Formula  System  Method  Remark  Elastic stiffness coefficient c44 (Voigt notation) [GPa]  Elastic stiffness coefficient c55 (Voigt notation) [GPa]  Elastic stiffness coefficient c66 (Voigt notation) [GPa]
polar orthorhombic (Pca21) Hf0.5Zr0.5O2  (001) film at +1% biaxial strain, one quasi-random Hf16Zr16O64 cell, single domain, axis 1 the long one and 3 along the polarization as counted from fluorite  DFT (LDA)  not checked against measurements  90  92  129
polar orthorhombic (Pca21) HfO2 with N on 1.56% of the anion sites and F on 1.56% of the anion sites  mechanically free, Hf₃₂O₆₂NF cell, monodomain, long axis as 1, polarization as 3, sign of P taken from the fluorite reference  DFT-r2SCAN  not checked against measurements  95  92  134
polar orthorhombic (Pca21) ZrO2 with Ti on 6.25% of the cation sites  (001) film at -2% biaxial strain, one quasi-random Zr30Ti2O64 cell, single domain, axis 1 the long one and 3 along the polarization as counted from fluorite  DFT-r2SCAN  not checked against measurements  87  91  138
polar orthorhombic (Pca21) ZrO2 with Si on 6.25% of the cation sites  (001) film at -2% biaxial strain, one quasi-random Zr30Si2O64 cell, single domain, axis 1 the long one and 3 along the polarization as counted from fluorite  DFT (LDA)  not checked against measurements  78  62  116